{"compound": "monolayer of WS2", "system": "one impact of a neutral 15 eV Ar atom, incident along the normal, aimed at a point 0.1 Å from the highest W atom, on a line that passes 1.77 Å from S at the top and 1.80 Å from S at the top, slab at 0 K, at the moment of the greatest force on the projectile", "method": "HSE06 on r²SCAN geometries", "remark": "not checked against measurements; one trajectory, not a mean", "system potential energy measured from that of the unperturbed target and the free projectile [eV]": 9.25}
{"compound": "clean Mo(110)", "system": "one impact of a neutral 50 eV Ar atom, incidence along the surface normal, lateral distance 0.87 Å to an Mo at the top and 0.84 Å to an Mo 2.1 Å below the top, slab temperature 0 K, at peak projectile force", "method": "r²SCAN+rVV10 on r²SCAN geometries", "remark": "not checked against measurements; one trajectory, not a mean", "system potential energy measured from that of the unperturbed target and the free projectile [eV]": 25.00}
{"compound": "two-dimensional WSe₂ monolayer", "system": "one impact of a neutral 50 eV Ar atom, incidence angle 0° from the normal, aiming point displaced 0.1 Å from the centre of the widest gap between the outermost atoms, closest approach of the incident line 1.81 Å to one topmost Se and 1.94 Å to another, substrate temperature 0 K, at the moment of largest force on the projectile", "method": "RPBE on r²SCAN geometries", "remark": "not checked against measurements; one trajectory, not a mean", "system potential energy measured from that of the unperturbed target and the free projectile [eV]": 15.32}
{"compound": "Si(100)-(2×1), with one Cl on each dimer atom", "system": "one impact of a neutral 25 eV F atom, incident along the normal, aimed at a point 0.1 Å from the highest Si atom, on a line that passes 0.75 Å from Cl 1.9 Å above the top and 0.10 Å from Si at the top, slab at 0 K, at the moment of the greatest force on the projectile", "method": "r²SCAN+rVV10 on r²SCAN geometries", "remark": "not checked against measurements; one trajectory, not a mean", "system potential energy measured from that of the unperturbed target and the free projectile [eV]": 9.41}